First-principles data

When α-Ga2O3 (R-3c) containing 1.3×10²¹ cm⁻³ substitutional Sb on Ga sites (3.12% site fraction) (periodic array of neutral dopants, at the undoped r2SCAN lattice, site symmetry 3) is calculated with DFT (r2SCAN) (remark: not checked against measurements), the mean nearest-neighbour distance of antimony is 2.202 Å, the shortest Sb nearest-neighbor distance is 2.153 Å, the largest distance from Sb to a nearest neighbor is 2.251 Å, the off-site displacement of the antimony atom is 0.20 Å and the mean bond distance between the atom to be replaced and its first neighbours in the perfect host crystal is 1.999 Å.